Simulation summary

Task: estimate the HSE06 ΔSCF on r2SCAN+rVV10 geometries result for a C atom (bonded to 3 H and Zn, and to Hf of the surface) of intact adsorbed ZnMe2 on OH-terminated m-HfO2(-111) (terminal OH: 2.3 nm⁻², bridging OH: 2.3 nm⁻²) (θ = 0.76 nm⁻²) (remark: its lab check passed, but had no case like this).
Answer: binding energy E_b of the carbon 1s level with respect to the vacuum level of the surface without adsorbates (calibrated to one measured line) 288.76 eV

Task: estimate the RPBE ΔSCF on r2SCAN+rVV10 geometries result for a C atom (bonded to 3 H and C; one of 2 alike) of intact adsorbed 3-hexyne on adsorbate-free Cu (111) facet (θ = 0.67 nm⁻²) (remark: its lab check passed, but had no case like this).
Answer: C 1s core-level binding energy (CLBE, Fermi-level reference, aligned to one measured peak) 284.58 eV

Q: What does HSE06 ΔSCF on r2SCAN+rVV10 geometries give for a C atom (in C4H9O; bonded to 3 H and C; one of 3 alike) of the adsorbed product of the step OH* + tBuOH → OtBu* + H2O on hydroxylated wurtzite ZnO(0001), with 5.6 bridging OH per nm² (coverage 0.92 per nm²) (remark: the slab has an unscreened polarization field; the slab's own field lowers the top's lines by roughly 0.2 eV against the substrate's; the product may have lower forms)?
A: The binding energy E_b of the carbon 1s level with respect to the vacuum level of the surface without adsorbates (calibrated to one measured line) is 288.52 eV.

Q: What does HSE06 ΔSCF on r2SCAN+rVV10 geometries give for a C atom (bonded to 3 H and C) of intact adsorbed acetic acid on hydroxylated α-Al2O3(0001) surface with 5.1 terminal and 5.1 bridging OH groups per nm² (θ = 0.73 nm⁻²) (remark: a bond of the surface opens)?
A: The binding energy E_b of the carbon 1s level with respect to the vacuum level of the surface without adsorbates (calibrated to one measured line) is 291.81 eV.

Task: estimate the HSE06 ΔSCF on r2SCAN+rVV10 geometries result for a C atom (bonded to 3 H and S) of intact adsorbed MeSH on clean Ge(100)-p(2×2) with buckled dimers (θ = 0.78 nm⁻²) (remark: its lab check passed, but had no case like this; less sure, as electrons probably drifted into a level that the hole pulls down).
Answer: binding energy E_b of the carbon 1s level with respect to the vacuum level of the surface without adsorbates (calibrated to one measured line) 290.56 eV

Q: What does HSE06 ΔSCF on r2SCAN+rVV10 geometries give for a C atom (bonded to H and 2 C; one of 4 alike) of intact adsorbed MgCp2 on clean (10-10)-oriented GaN surface (θ = 1.01 nm⁻²) (remark: its lab check passed, but had no case like this; partly dissociated, with a bond stretched by over 18%)?
A: The binding energy E_b of the carbon 1s level with respect to the vacuum level of the surface without adsorbates (calibrated to one measured line) is 289.45 eV.

Task: estimate the r2SCAN ΔSCF on r2SCAN+rVV10 geometries result for a C atom (in C6H19AlN3; bonded to 3 H and N; C-N 1.45 Å; one of 4 alike) of reacted Al(NMe2)3 (turned into C6H19AlN3 (with H from the slab, on O)) on Si(100)-(2×1):H,OH with one of each on every dimer and all OH along the same edge of the row (θ = 0.85 nm⁻²) (remark: its lab check passed, but had no case like this; the surface is metastable, as it has a lower form; other products may be lower).
Answer: binding energy E_b of the carbon 1s level with respect to the vacuum level of the surface without adsorbates (calibrated to one measured line) 290.24 eV